First-principles data

At the PBE level, orthorhombic V3WB4 in Pmm2 shows a ΔE_f of -0.76 eV per atom.
According to r2SCAN+rVV10, Cu2TiCl6 in R-3 has a ΔE_f of -1.33 eV per atom.
According to HSE06, hexagonal Li2CuAs in P63/mmc has a ΔE_f of -0.62 eV per atom.
At the r2SCAN level, triclinic BaBeSi2O6 in P1 shows a ΔE_f of -3.10 eV per atom.
According to r2SCAN+rVV10, cubic Cs2ScIBr6 in Fm-3m (spin-restricted) has a ΔE_f of -1.44 eV per atom.
According to r2SCAN, monoclinic Y4N2SeS2 in C2/m has a ΔE_f of -2.18 eV per atom.
According to r2SCAN+rVV10, trigonal Ta2Bi in P-3m1 has a ΔE_f of 0.19 eV per atom.
At the r2SCAN level, tetragonal CsGa3 in I-4m2 shows a ΔE_f of -0.23 eV per atom.
At the r2SCAN level, orthorhombic BaEu2TiO5 in Immm shows a ΔE_f of -3.26 eV per atom.
According to PBE, monoclinic KNi2TeO6 in P21 has a ΔE_f of -1.06 eV per atom.
At the PBE level, monoclinic La3OsI3 in P21/m shows a ΔE_f of -1.08 eV per atom.
At the r2SCAN+U level, monoclinic Li2NiFe2O5 in C2/m shows a ΔE_f of -1.79 eV per atom.
According to r2SCAN+U, FePO4 in P63 has a ΔE_f of -2.16 eV per atom. In experiments on FePO4 (phase not stated), the formation enthalpy is -299.6 kcal/mol (298 K).
According to r2SCAN, Rh in Fm-3m has a ΔE_f of 0.00 eV per atom.
At the PBEsol level, cubic Cs6HgBiF2 in Fm-3m shows a ΔE_f of -1.21 eV per atom.
At the r2SCAN level, orthorhombic ordered Cs0.2K0.8Br in Pmma shows a ΔE_f of -1.93 eV per atom.
According to PBE, monoclinic Na2PdO3 in C2/m has a ΔE_f of -1.08 eV per atom.
According to HSE06, rock-salt BaO in Fm-3m has a ΔE_f of -2.56 eV per atom. Measurements on it find a formation enthalpy of -553.5 kJ/mol (NaCl type, 298 K).
According to r2SCAN+rVV10, tetragonal KLaSn2O6 in I-42m has a ΔE_f of -2.42 eV per atom.
According to r2SCAN+rVV10, 2H-LiNbSe2 has a ΔE_f of -1.25 eV per atom.
At the r2SCAN level, monoclinic Li2AgLuCl6 in C2/m shows a ΔE_f of -1.97 eV per atom.
At the r2SCAN+rVV10 level, triclinic Cd3Sb2 in P-1 shows a ΔE_f of -0.05 eV per atom. Measurements on Cd3Sb2 (phase not stated) find a formation enthalpy of -4 kcal/mol (298 K).
According to r2SCAN+rVV10, orthorhombic PaOF3 in Cmcm has a ΔE_f of -3.95 eV per atom.
At the r2SCAN+rVV10 level, Ca2In2S5 in P-3m1 shows a ΔE_f of -1.49 eV per atom.
At the r2SCAN level, rhombohedral Li2GeCl6 in R-3 shows a ΔE_f of -1.45 eV per atom.
At the PBE level, Dy2O2IBr in Pmma shows a ΔE_f of -2.20 eV per atom.
According to r2SCAN+U, trigonal Li2NiFe3F12 in P321 has a ΔE_f of -2.70 eV per atom.
At the r2SCAN level, hexagonal SmMgCu in P-62m shows a ΔE_f of -0.19 eV per atom.
According to r2SCAN, MnO2 in C2/m has a ΔE_f of -1.94 eV per atom. As measured, MnO2 (pyrolusite, P42/mnm) has a formation enthalpy of -520.03 kJ/mol (298 K).
At the HSEsol level, trigonal CsTlSn2Se6 in P-31m shows a ΔE_f of -0.56 eV per atom.
At the r2SCAN+U level, Mn2FeCl6 in Pbcn shows a ΔE_f of -1.47 eV per atom.
At the PBE level, hexagonal YFe3Pt2 in P6/mmm shows a ΔE_f of -0.42 eV per atom.